Within r2SCAN+rVV10 with HSE06 band edges, the hexagonal Sc5Si3(0001)/tetragonal K2PtCl4(100) interface (remark: this method failed a lab check: a barrier's change between two metals on one substrate) is found to have an Ec − EF at the interface of 0.46 eV and an EF − Ev at the interface of 2.61 eV. Within r2SCAN with HSE06 band edges, Ni2P on AlN(10-10) (remark: this method failed its lab check) is found to have an Ec − EF at the interface of 2.73 eV and an EF − Ev at the interface of 2.88 eV. Within r2SCAN+rVV10 with HSE06 band edges, Fd-3m Si(100) on Cmc21 SrBi2Ta2O9(100) is found to have a valence band offset of Si with respect to SrBi2Ta2O9 of 2.07 eV and a conduction band offset of Si with respect to SrBi2Ta2O9 of -0.55 eV. Within r2SCAN, La3S4 deposited on β-Ga2O3(100) is found to have a specific interface energy γi of -0.66 J m⁻². Within r2SCAN+rVV10 with HSE06 band edges, Cmcm ZrSi2(010) on P4/nmm LaSF(001) (remark: this method failed a lab check: a barrier's change between two metals on one substrate) is found to have an Ec − EF at the interface of -0.19 eV and an EF − Ev at the interface of 2.55 eV. Within r2SCAN+rVV10 with HSE06 band edges, the cubic YB6(110)/orthorhombic Sr2In2O5(100) interface (remark: this method failed a lab check: a barrier's change between two metals on one substrate) is found to have an Ec − EF at the interface of 0.82 eV and an EF − Ev at the interface of 1.48 eV. CoGa3 on InP(001) was studied in r2SCAN with HSE06 band edges (remark: this method failed its lab check), where its Ec − EF at the interface equals 0.19 eV and its EF − Ev at the interface equals 1.15 eV. Within r2SCAN+rVV10 with HSE06 band edges, MoSTe/WS2 bilayer is found to have a conduction band offset of MoSTe with respect to WS2 of 0.485 eV. a tetragonal MgSiAs2(001)/tetragonal InGaP2(001) [zincblende (100)] heterostructure, fit 3 was studied in r2SCAN+rVV10 with dielectric-dependent hybrid r2SCAN band edges (remark: not checked against measurements), where its valence band offset of MgSiAs2 with respect to InGaP2 equals 0.03 eV and its conduction band offset of MgSiAs2 with respect to InGaP2 equals 0.11 eV. Within r2SCAN+rVV10, SnS2/CdI2 bilayer is found to have an interlayer adhesion energy of 10.52 meV/Å^2, an interlayer distance d of 3.616 Å and an interlayer dipole step of 0.051 eV. P-4m2 InGaAs2(100) [zincblende (110)] on P42/nmc ZrO2(100) was studied in r2SCAN+rVV10, where its work of interfacial separation equals 0.66 J m⁻², its closest atomic contact across the interface equals 1.81 Å and its dipole potential step across the interface equals 1.24 eV. P63/mmc Ti2AlN(0001) on P6322 BaAl2O4(0001) was studied in r2SCAN+rVV10, where its closest atomic contact across the interface equals 2.28 Å and its dipole potential step across the interface equals 2.28 eV. Within r2SCAN+rVV10, cubic HfB12(100)/rock-salt HoAs(100) is found to have a work of interfacial separation of 1.86 J m⁻², a closest atomic contact across the interface of 2.10 Å and a contact potential difference Φ(HfB12) − Φ(HoAs) of 0.65 eV. Li deposited on AlSb(001) was studied in r2SCAN with HSE06 band edges (remark: this method failed a lab check: a barrier's change between two contacts on one III–V crystal; this method failed a lab check: a barrier's change between two nitrides or other such compounds on Si or Ge), where its Ec − EF at the interface equals 0.10 eV and its EF − Ev at the interface equals 1.47 eV. a film of Pt(111) on Ca-terminated CaZrO3(010) was studied in r2SCAN+rVV10 with HSE06 band edges, where its Ec − EF at the interface equals 2.61 eV. Within r2SCAN+rVV10 with HSE06 band edges, a film of V(110) on Y2SiO5(−111) is found to have an Ec − EF at the interface of 1.54 eV. Within r2SCAN+rVV10 with HSE06 band edges, an orthorhombic LaOS(110)/hexagonal CaAgP(0001) heterostructure is found to have a valence band offset of LaOS with respect to CaAgP of -1.24 eV and a conduction band offset of LaOS with respect to CaAgP of 1.13 eV. Within r2SCAN+rVV10 with HSE06 band edges, a film of Cd(0001) on ZnO(11−20) is found to have an Ec − EF at the interface of 0.01 eV. Within r2SCAN+rVV10, cubic SrHg(100)/tetragonal Pr2O2Te(102) (remark: this method failed a lab check: work of separation) is found to have a work of interfacial separation of 0.70 J m⁻². an In0.4375Al0.25Ga0.3125P/Ge heterostructure grown on GaAs(110) was studied in HSE06+SOC (remark: this method failed a lab check: barrier for electrons), where its conduction band offset of Ge with respect to In0.4375Al0.25Ga0.3125P equals -0.332 eV. Within r2SCAN+rVV10, B2 YAg(110)/hexagonal TaB2(10-11) is found to have a work of interfacial separation of 2.82 J m⁻², a closest atomic contact across the interface of 2.40 Å and a contact potential difference Φ(YAg) − Φ(TaB2) of -1.04 eV. Within r2SCAN with HSE06 band edges, CoAl deposited on AlGaAs2(001) (remark: this method failed a lab check: a barrier's change between two contacts on one III–V crystal; this method failed a lab check: a barrier's change between two nitrides or other such compounds on Si or Ge) is found to have an Ec − EF at the interface of 1.01 eV and an EF − Ev at the interface of 0.73 eV. Au3Zn on amorphous HfO2 was studied in r2SCAN (remark: a learned potential made the glass; this method failed a lab check: effective work function on HfO₂), where its effective work function equals 4.426 eV. the β-WP2(010)/antiperovskite K3AuO(110) interface was studied in r2SCAN+rVV10 with HSE06 band edges (remark: this method failed a lab check: a barrier's change between two metals on one substrate), where its Ec − EF at the interface equals 0.92 eV and its EF − Ev at the interface equals 0.49 eV.